Simulation summary

With rev-vdW-DF2, we obtain for CH₃CO* decomposition to CH₃* + CO* on an Ni-terminated δ-Ni₂Si(100) slab with axes labelled so that b < a < c (remark: not checked against measurements) a reaction energy E_rxn, non-interacting separate adsorbates of -0.44 eV. With r2SCAN-D4//ωB97X-D3(BJ), we obtain for the gas-phase ion-pair formation e⁻ + pyrimidine → C4H3N2⁺ (SMILES [c]1cncnc1) + H⁻ + e⁻ (remark: not checked against measurements) a thermodynamic energy threshold E_thr at 0 K of 12.83 eV. Calculations on H_O in W(110)/m-HfO₂(010)/W(110) (O excess of 5.6 nm⁻²) (1.8 Å from the terminating plane of the electrode at interface 1, local bonding 2 Hf + 2 W, density per area 9.4×10¹³ cm⁻²) with DFT-HSE06 (remark: one site in one model) yield a number of electrons transferred from the defect to the electrode (Bader) of 0.78 and an atoms-in-molecules (AIM) net charge on the hydrogen atom of -0.59 e. With CCSD(T)//ωB97X-D3(BJ), we obtain for the gas-phase dissociation VOBr2 → VBr2 + O (remark: not checked against measurements; some of this molecule's thresholds have a large triples correction) a bond dissociation energy (BDE) at 0 K of 6.08 eV. Calculations on a C atom (bonded to 3 H and C; one of 3 alike) of intact adsorbed tBuNH2 on amorphous Al₂O₃ with a surface OH density of 7.2 nm⁻² (adsorbed at an areal density of 0.90/nm²) with PBEsol ΔSCF on r2SCAN+rVV10 geometries (remark: not checked against measurements; one small patch, and a learned potential made the glass; the surface is metastable, as it has a lower form) yield a core-level C 1s binding-energy shift (relative to C bonded to 3 H and C in gaseous tBuNH2) of 0.17 eV. Calculations on a substitutional lanthanum impurity at the indium site (LaIn) in rhombohedral ZnInGaO₄ (R3m, No. 160) (direction-averaged, ordered cell, neutral charge state) with PBEsol (partly with r2SCAN force constants) + T-matrix and Boltzmann transport (remark: the same calculation in r2SCAN missed its lab check; the real, disordered material conducts heat much less well) yield a defect density threshold for 10% suppression of κ_ph at T = 300 K of 7.6e+19 cm⁻³. Calculations on thermal ALD of Ru on Ru(0001) from Ru(EtCp)2, then O2 (doses: 10 Pa for 2 s then 100 Pa for 10 s, with 5 s purges) with a mean-field microkinetic model on optB88-vdW//rev-vdW-DF2 (worse than guessing on published processes) (remark: this model missed its lab check; the model has no sink for the precursor's carbon, so any that stays limits growth; no growth of Ru, with solid RuO2 favoured; that may be false, as this functional puts deposition too far uphill) yield a net growth per cycle of ruthenium at a deposition temperature of 100 °C of 0.00 atoms/nm² and a net growth per cycle of ruthenium at a deposition temperature of 200 °C of 0.00 atoms/nm². Calculations on gaseous GaMe2Br (name: bromodimethylgallium) with binary-encounter-Bethe (BEB) theory on Hartree-Fock orbitals with an ωB97M-V threshold (remark: not checked against measurements) yield a Maxwellian-averaged ionization rate coefficient at an electron temperature of 2 eV of 3.4e-16 m³/s, a Maxwellian-averaged ionization rate coefficient at an electron temperature of 3 eV of 2.9e-15 m³/s, a Maxwellian-averaged ionization rate coefficient at an electron temperature of 5 eV of 1.9e-14 m³/s and a Maxwellian-averaged ionization rate coefficient at an electron temperature of 10 eV of 9.4e-14 m³/s. With RPBE-D3//r2SCAN+rVV10, we obtain for trimethyl(pyrrolidino)silane adsorbed on amorphous SiO2 with 2.1 OSiMe3 and 2.1 OH per nm² (coverage 0.69 per nm², intact) (remark: not checked against measurements; one small patch, and a learned potential made the glass; the surface is metastable, as it has a lower form) an adsorption energy (negative if bound) of -0.69 eV. Calculations on a surface W atom (bonded to 10 W, and to Cl of the adsorbate; level with the adsorbate-free surface's top heavy atom; one of 5 alike) beside the adsorbed product of the step MoO2Cl* → MoO2* + Cl* (earlier: MoO2Cl2 dissociates at its bond to Cl) on adsorbate-free W (110) facet (adsorbed at an areal density of 0.88/nm²) with r2SCAN+rVV10 (remark: the product may have lower forms) yield a W-W bond length (min) of 2.66 Å, a maximum bond distance r_max(W–W) of 3.16 Å and a W–Cl bond length to the adsorbate of 2.57 Å. With transition-state theory on r2SCAN+rVV10, we obtain for trihydrido(trimethylamine)aluminium adsorbed on amorphous Si3N4 with 4.3 NH2 and 4.3 NH per nm² (1.16 nm² cell, gas at 10 Pa) (remark: not checked against measurements; one patch of a glass that a learned potential made; the slab has a lower form) a log10 θ_eq of the intact molecule at 250 °C, neglecting reactions of -3.7. Calculations on gaseous TaF4(NH2)⁺ (doublet, cation of: amidotetrafluorotantalum) with ωB97X-D3(BJ) yield a Hirshfeld atomic charge of Ta of 1.17 e, a partial charge per F atom (Hirshfeld) of -0.13 e, a Hirshfeld charge on the NH2 ligand of 0.37 e, a Hirshfeld N_α − N_β for the Ta atom of 0.03, a Hirshfeld atomic spin population of each F of 0.02 and a Hirshfeld spin density on the amido ligand of 0.95. With RPBE on r2SCAN+rVV10 geometries, we obtain for one Sn atom on free-standing pristine monolayer InSe (remark: the same calculation in r2SCAN+rVV10 missed its lab check) a binding strength at the deepest site, measured from the isolated atom (positive if bound) of 0.92 eV and an E_TS (through-sheet penetration, free atom = 0) of 0.88 eV. Calculations on an isolated neutral He–Ni atom pair (ΔE = E_pair − ΣE_atom, lowest electronic state identified) with scalar-relativistic r2SCAN (remark: not checked against measurements) yield an E_int at R = 0.6 Å of 66.06 eV, an E_int at R = 0.7 Å of 38.27 eV, an E_int at R = 0.8 Å of 22.19 eV, an E_int at R = 0.9 Å of 12.76 eV, an E_int at R = 1 Å of 7.310 eV and an E_int at R = 1.1 Å of 4.246 eV. With DFT-r2SCAN, we obtain for an O atom (bonded to 4 Zn; 3.26 Å from the defect) (the higher in shift of 2 such) at an O vacancy holding one H (charge -1; as H on metal; the missing O was bonded to 1 In and 3 Zn; nearest metals Zn at 1.5 Å, Zn at 2.0 Å, Zn at 2.1 Å, In at 2.1 Å and In at 3.5 Å) in non-crystalline In-Zn oxide of metal composition In:Zn = 1:3 (remark: not checked against measurements; a learned potential made the glass; it may ionize in a larger cell; metals trap two of the electrons, and in HSE06 such forms are almost never as stable as charge +1; without the cell's charged background, about 0.2 eV higher per unit of positive charge; with the core hole its sign may differ) an initial-state contribution to the O 1s binding energy shift from the average over O atoms in the defect-free film of 0.43 eV and a ΔE_B(O 1s, initial state) with respect to the same site in the defect-free cell of -0.06 eV. Calculations on magnesium in an interstitial position (Mgᵢ) in bixbyite In₂O₃ (Ia-3, No. 206) (lowest-energy state along the hop path) with DFT-r2SCAN (remark: not checked against measurements) yield a trace of the relaxation volume tensor for q = +2, E_F at the VBM of 7.5 Å³ and a charge-state +2 relaxation volume, Fermi level pinned to the conduction band edge of 18.3 Å³. With HSE06 + one-dimensional multiphonon theory, we obtain for a substitutional sulfur impurity at the oxygen site (SO) in monoclinic HfO₂ (O sublattice position coordinated by 3 Hf atoms, mean separation 2.08 Å, total spin magnetization 0 μB (charge state +2), 1 μB (charge state +1)) (remark: it has rearranged away from the named sites; one charge is never the lowest (negative U); the host also self-traps holes; such values missed their lab check badly, and real capture can be far faster) a hole capture cross-section σ_p at 300 K via direct multiphonon emission, defect charge q = +1 before capture of 1e-17 cm², a hole capture cross-section σ_p at 150 K via direct multiphonon emission, defect charge q = +1 before capture of 1.5e-18 cm², a hole capture cross-section σ_p at 450 K via direct multiphonon emission, defect charge q = +1 before capture of 2.3e-17 cm², a nonradiative hole capture coefficient at 300 K, direct multiphonon emission, for a centre initially in charge state +1 of 6.8e-11 cm³/s and an apparent activation energy E_σ for hole capture at charge +1, from the cross-section near 300 K of 0.06 eV. Calculations on a suspended 0.96 nm diameter [110]-oriented nanowire of tetragonal NbAs (I4₁md, No. 109) (20 atoms/cell, cell formula Nb₁₀As₁₀, 300 K, I ∥ wire axis) with PBEsol on rescaled r2SCAN geometries (remark: not checked against measurements; partly reconstructed from the ideal cut) yield a Sharvin conductance of 3.50 G₀, a ballistic conductance per unit cross-sectional area of 0.381 ×10¹⁵ S/m², an area-normalized ballistic conductance relative to bulk of 6.20 and a σ/σ_bulk in the constant relaxation time approximation with τ = τ_bulk of 4.36. With RPBE on rescaled rev-vdW-DF2 geometries, we obtain for one In dopant at a first-layer Rh lattice site of the Rh(111) slab (remark: the same calculation in rev-vdW-DF2 missed its lab check on pure metals) a substitution energy E_sub with InH₃ gas minus 3/2 H₂ as the In reservoir and solid Rh as the Rh reservoir of -3.15 eV and an energy change on moving the impurity to this site from an equivalent site 4.3 Å below the surface of -1.39 eV. Calculations on an isolated neutral C–Ru atom pair (ΔE = E_pair − ΣE_atom, lowest electronic state identified) with scalar-relativistic r2SCAN (remark: not checked against measurements) yield an E_int at R = 1 Å of 25.28 eV, an E_int at R = 1.1 Å of 10.75 eV, an E_int at R = 1.2 Å of 2.466 eV, an E_int at R = 1.3 Å of -2.195 eV and an E_int at R = 1.4 Å of -4.663 eV. With ωB97M-V//ωB97X-D3(BJ), we obtain for gaseous SiCl2(OMe2) (name: dichloro(dimethyl ether)silicon) a Si 3s contribution to the orbital from which the electron is removed in vertical ionisation of 34 %, a Cl 3p contribution to the orbital from which the electron is removed in vertical ionisation of 31 %, a Si 3p contribution to the orbital from which the electron is removed in vertical ionisation of 29 % and a r_rms of the orbital vacated on vertical ionisation of 1.9 Å. Calculations on a near-interface O dangling bond back-bonded to two Hf for amorphous HfO₂ on monolayer WS₂ (1.1 Å into the amorphous HfO2 from interface 2, total charge 0, reaction: O-H + H′2 → O-H′ + HH′) with r2SCAN+rVV10 + harmonic transition-state theory (remark: one path at one site in one model; only H's modes are counted; no tunnelling; not checked against measurements) yield a k_H/k_D for the forward reaction at 125 °C of 3.2, a k_H/k_D for the forward reaction at 400 °C of 2.4, a hydrogen-to-deuterium isotope effect on the backward reaction rate at 125 °C of 3.2 and a hydrogen-to-deuterium isotope effect on the backward reaction rate at 400 °C of 2.4. With ωB97M-V//ωB97X-D3(BJ), we obtain for the reaction HCHO(g) + e⁻ → CH₂⁺(g) + O(g) + 2e⁻ (remark: not checked against measurements) a thermodynamic energy threshold E_thr at 0 K of 17.98 eV. Calculations on the gas-phase reaction MoF6 + Si(NH2)(OSiH3)3 → Mo(NH2)F5 + SiF(OSiH3)3 (second reactant: a molecular model of an amino group on oxide; surface modeled: silicon oxynitride) with CCSD(T)//ωB97X-D3(BJ) (remark: not checked against measurements) yield a H(products) − H(reactants) at 298 K of -75.0 kJ mol⁻¹. Calculations on tetragonal (P42/nmc) Hf0.5Zr0.5O2 with Ca on 6.25% of the cation sites and compensating vacancies on 3.12% of the O sites (clamped to the polar phase's (111) plane at +2% biaxial strain, in its own lowest orientation, one quasi-random Hf15Zr15Ca2O62 cell) with r2SCAN+rVV10 (remark: the tetragonal cell is distorted, and is tetragonal only on average) yield a volume per cation of 34.09 Å³ and an average in-plane stress (positive = tensile, negative = compressive) of 3.8 GPa. Calculations on the product complex of the gas-phase abstraction WF6 + SiCl3 → WF5 + SiCl3F (doublet) with ωB97X-D3(BJ) yield an interatomic distance R(W-F) for the bond cleaved during the reaction of 2.31 Å, a Mayer bond order (MBO) of the W–F bond cleaved during the reaction of 0.18, a silicon–fluorine distance for the bond that the reaction forms of 1.63 Å and a bond order (Mayer) of the Si–F bond formed on going from reactants to products of 0.92. Calculations on a substitutional titanium impurity at the hafnium site (TiHf) in monoclinic HfZrO₄ (Pc, No. 7) (polar orthorhombic phase, Hf and Zr in alternate (001) planes, charge +1, spin 1/2, about C1 symmetry, nucleus: Zr with 7 O at 2.03 to 2.29 Å, 2.29 Å from the atom with the most spin) with DD-PBE0 on HSE06 geometries (remark: hardly checked against measurements for such a metal; a lower, rearranged state exists; the isotropic part lacks core polarization) yield a b(⁹¹Zr) (axial hf coupling, A∥ = a + 2b) of -0.68 MHz. Calculations on the gas-phase dissociation PH2(OEt)⁺ → PH2 + OEt⁺ (rearranged) with ωB97M-V//ωB97X-D3(BJ) (remark: not checked against measurements) yield a reaction energy for dissociation at 0 K of 0.88 eV. With r2SCAN+rVV10, we obtain for the reaction MoCl5 → MoCl4* + Cl* at a full inhibitor layer of acetic acid (bound by AcOH → C2H3O2* + ½ H2; 7.2 per nm²), less one molecule per cell, on bare Pt(111) (1.67 nm² cell) (remark: not checked against measurements; the inhibitors move aside, over an unknown barrier) an apparent barrier (transition state vs. separated reactants) of -0.22 eV, a ΔE‡ shift of the TS level by the inhibitor (inhibited − uninhibited, best site on each) of 2.88 eV and an E(adsorbed products) − E(separated reactants) of -0.25 eV. Calculations on the surface dissociation step NiF₂* + * → NiF* + F* on Ni/Si-terminated NiSi(111) with harmonic transition-state theory on optB88-vdW//rev-vdW-DF2 (remark: the same calculation in rev-vdW-DF2 missed its lab check on barriers; the saddle has no imaginary mode on a rigid slab; the surface itself rearranges; the barrier may be too low, as DFT didn't follow the whole path) yield a lg(k_fwd/s⁻¹) at 200 °C of 12.0, a lg(k_fwd/s⁻¹) at 300 °C of 12.1 and a lg(k_fwd/s⁻¹) at 400 °C of 12.2. With DFT-HSE06, we obtain for an O vacancy (charge +1; the missing O was bonded to 2 In, 1 Ga and 1 Zn; nearest metals In at 1.7 Å, In at 1.9 Å, Ga at 2.2 Å, Zn at 3.0 Å and Ga at 3.4 Å) in amorphous oxide with a metal composition of In:Ga:Zn = 3:1:2 (remark: not checked against measurements; a learned potential made the glass; it may ionize in a larger cell) an energy relative to the average of the two neighboring charge states (positive if this form is never stable) of 0.57 eV. Calculations on an intermediate in the gas-phase exchange of ligands between MoO₂I₂ and BH₃ to give MoH(O)₂I and BH₂I (singlet, whose only reacting bonds are the old Mo-I and the new Mo-H, off the path) with ωB97X-D3(BJ) yield a boron–iodine distance for the bond that the reaction forms of 3.89 Å and a bond order (Mayer) of the B–I bond formed on going from reactants to products of 0.00.